Computed values

| crystal | case | method | remark | result |
|---|---|---|---|---|
| am-InGaZnO4 | In atom (with a share of the trapped electrons; neighbours O at 2.08, 2.10 and 2.36 Å; nearest metal Zn at 2.93 Å; 3.27 Å from the defect) at an O vacancy holding one H (charge -1; as H on metal; the missing O was bonded to 2 In, 1 Ga and 1 Zn; nearest metals Zn at 1.6 Å, Ga at 2.2 Å, In at 2.4 Å, Ga at 3.1 Å and In at 3.3 Å) | r2SCAN meta-GGA | such values missed their lab check, which had only other elements; a learned potential made the glass; metals trap two of the electrons, and in HSE06 such forms are almost never as stable as charge +1 | ¹¹⁵In quadrupole coupling C_Q (eQV_zz/h) 464 MHz; quadrupole asymmetry parameter η 0.52 |
| amorphous SiO2 surface bearing 4.1 OH groups per nm² | reaction O-H* + RuCp2 → O-Ru(C5H5)* + CpH (RuCp2 = bis(cyclopentadienyl)ruthenium) at a full inhibitor layer of bis(dimethylamino)dimethylsilane (bound by SiMe2(NMe2)2 + H* → SiC4H12N* + C2H7N; 2.1 per nm²), cell footprint 1.45 nm² | rev-vdW-DF2//r2SCAN+rVV10 | not checked against measurements; one patch of a glass that a learned potential made; the slab has a lower form | reaction energy from the separated reactants to the adsorbed products 1.21 eV |